With HSE06@PBE, we obtain for MgZnO2 (P3m1) (+2% biaxial strain in the (0001) plane) a calculated energy gap of 3.42 eV. In the lab, Mg0.5Zn0.5O (alloy) shows a band gap of 4.5 eV (film).
Calculations on LuNbO4 (P-4m2) (at 20 GPa) with GW (G0W0 from PBE) (remark: doubtful: the step to a band edge, which was taken from another method's bands, may not hold here) yield a calculated energy gap of 0.44 eV.
Calculations on monoclinic Ge$_{3}$O$_{8}$Si (P2/m, No. 10) with PBE+D3(BJ) yield a calculated energy gap of 2.15 eV.
Calculations on orthorhombic O$_{8}$Ti$_{3}$Zr (C222, No. 21) with r2SCANh yield a calculated energy gap of 3.46 eV.
Calculations on monoclinic AgF$_{4}$Li (P2$_{1}$/c, No. 14) with PBEsol yield a calculated energy gap of 1.62 eV.
Calculations on orthorhombic HfO$_{5}$W (Pmm2, No. 25) ((001) biaxial strain, ε = +2%) with HSE06@PBE yield a calculated energy gap of 1.74 eV.
With PBEsol, we obtain for cubic Cl$_{3}$KPb (remark: doubtful) a calculated energy gap of 1.83 eV.
Calculations on Nb2O5 (Pmm2) with PBE0@PBE yield a calculated energy gap of 4.00 eV. When Nb2O5 (amorphous) is measured, the band gap is 3.4 eV.
Calculations on orthorhombic O$_{9}$Sn$_{2}$Sr$_{3}$Zr (Pmm2, No. 25) with r²SCAN (remark: doubtful) yield a calculated energy gap of 2.72 eV.
With optB86b-vdW, we obtain for hexagonal ReS8W3 (P-6m2) a calculated energy gap of 0.00 eV.
Calculations on a sheet of SnGeSSe with PBE (remark: doubtful: the k-points may have missed a band edge, or a crossing of bands) yield a calculated energy gap of 0.89 eV.
With PBEsol, we obtain for orthorhombic Al$_{10}$Ba$_{10}$BiIn (Pmm2, No. 25) ((001) biaxial strain, ε = +0.8%) a calculated energy gap of 0.00 eV.
Calculations on wurtzite germanium carbide (wurtzite-type initial configuration) with HSE06 yield a calculated energy gap of 3.27 eV.
Calculations on Hf2TiSiO8 (I-4m2) with HSE06 yield a calculated energy gap of 5.60 eV.
Calculations on trigonal Hf$_{2}$S$_{3}$Se (P3m1, No. 156) (shear strain of +1.12% between the [0001] and [11-20] directions) with r²SCAN yield a calculated energy gap of 0.87 eV.
With PBE, we obtain for antifluorite magnesium stannide (under 4 GPa pressure) a calculated energy gap of 0.00 eV. Experiment gives Mg2Sn (antifluorite, Fm-3m) at ambient pressure a band gap of 0.21 eV (298 K).